DFT-r2SCAN predicts that Y2Pd3Si2 (space group C2/m) has a single-crystal elastic constant C46 of -0.1 GPa. DFT-r2SCAN gives V6RuGe (space group Pm-3) a B0 of 217 GPa. r²SCAN+U gives Cs2AcPu2O7 (space group I4/mmm) an E_form of -2.97 eV atom⁻¹. r²SCAN+rVV10 predicts that Fr2LiVS4 (space group Fddd) has a Vzz(V) of 0.34 ×10²¹ V/m², a vanadium electric field gradient (EFG) asymmetry parameter of 0.47, a magnitude of the V quadrupole coupling constant of 0.421 MHz, a highest zero-field quadrupole resonance frequency of the V nuclei of 0.088 MHz, a Vzz(S) of 1.40 ×10²¹ V/m² and a sulfur electric field gradient (EFG) asymmetry parameter of 0.09. r²SCAN+rVV10 shifted to the HSE06 gap predicts that Ba3P4 (space group Fdd2) has a static index of refraction (electronic only) of 2.95, an ion-clamped dielectric constant of 8.69, a RI at 589 nm of 3.35, a long-wavelength birefringence of 0.381, a birefringence at 589 nm of 0.937 and a direct absorption edge (α = 1 μm⁻¹) of 1.45 eV. DFT-r2SCAN gives BaNbF6 (space group C2/m) an electron effective mass at 9° from the normal to the bc plane of 7.2 mₑ and an electron effective mass perpendicular to that direction of 9.3 mₑ. DFT-r2SCAN gives TaCuZnGa (space group Pmmm) a single-crystal elastic constant C11 of 251 GPa, a single-crystal elastic constant C12 of 130 GPa, a single-crystal elastic constant C13 of 112 GPa, a single-crystal elastic constant C22 of 252 GPa, a single-crystal elastic constant C23 of 112 GPa and a single-crystal elastic constant C33 of 230 GPa. DFT-r2SCAN predicts that Ba2Zn7In (space group P-4m2) has a Drude plasma frequency of 4.51 eV, a root-mean-square Fermi velocity of 4.95 ×10⁵ m/s, a ρ0 × λ of 13.8 ×10⁻¹⁶ Ω m², a lowest Drude plasma frequency of 3.73 eV, a largest principal value of ωp of 4.85 eV and a resistivity scaling figure of merit ρλ for the best axis of 11.4 ×10⁻¹⁶ Ω m². DFT-r2SCAN gives ZrVB2 (space group Amm2) a worst-axis ρ0λ of 30.1 ×10⁻¹⁶ Ω m². DFT-r2SCAN gives Ba2Au3Al4Si (space group P-4m2) an interband ε2 at 0.5 eV of 81, an interband ε2 at 0.75 eV of 48, an interband ε2 at 1 eV of 35, an interband ε2 at 1.25 eV of 26, an interband ε2 at 1.5 eV of 22 and an interband ε2 at 2 eV of 17. DFT-r2SCAN predicts that AgVSe2 (space group Pbcm) has a Vzz(Ag) of -17.6 ×10²¹ V/m², a silver electric field gradient (EFG) asymmetry parameter of 0.02, a Vzz(V) of 3.23 ×10²¹ V/m², a vanadium electric field gradient (EFG) asymmetry parameter of 0.97, a magnitude of the V quadrupole coupling constant of 4.06 MHz and a highest zero-field quadrupole resonance frequency of the V nuclei of 0.781 MHz. DFT-r2SCAN predicts that YCu4Al (space group Cmmm) has a Vzz(Y) of 4.79 ×10²¹ V/m², an yttrium electric field gradient (EFG) asymmetry parameter of 0.21, a Vzz(Al) of 0.86 ×10²¹ V/m², an aluminum electric field gradient (EFG) asymmetry parameter of 0.11, a magnitude of the Al quadrupole coupling constant of 3.05 MHz and a highest zero-field quadrupole resonance frequency of the Al nuclei of 0.912 MHz. DFT-r2SCAN predicts that Ca2Ni3RhGe4 (space group P-4m2) has an unscreened free-electron (Drude) plasma energy of 4.31 eV, a minimum unscreened plasma energy over polarizations of 2.90 eV, a lowest plasmon energy ħω_pl of 15.80 eV, a negative of the ratio of the real to the imaginary part of the permittivity at 633 nm of 0.56, a percentage of solar radiation absorbed by an opaque slab of 37 % and a fraction of daylight transmitted by a 10-nm-thick film of 36 %. r²SCAN+rVV10 gives C10H12MnN2O8S2 (space group P21/c) an effective mass of electrons at an angle of 5° to the crystallographic a axis of 5.1 mₑ, an electron m* (∥ b) of 6.2 mₑ and an electron effective mass me* at 5° from the (001) normal of 18 mₑ. DFT-r2SCAN gives Ba2Pt3IrO12 (space group C2/m) a number of 5p electrons per barium atom in filled states of 5.9, a normalized first moment of the occupied Ba 5p projected density of states about EF of -12.07 eV, a number of 5d electrons per platinum atom in filled states of 7.4, a normalized first moment of the occupied Pt 5d projected density of states about EF of -4.37 eV, a number of 5d electrons per iridium atom in filled states of 6.2 and a normalized first moment of the occupied Ir 5d projected density of states about EF of -4.68 eV. DFT-r2SCAN predicts that Zr3PtCu2Al3 (space group P-62m) has a mean Bader basin volume V_Bader of Zr of 15.0 Å³, a mean Bader basin volume V_Bader of Pt of 32.4 Å³, a mean Bader basin volume V_Bader of Cu of 22.8 Å³ and a mean Bader basin volume V_Bader of Al of 9.8 Å³.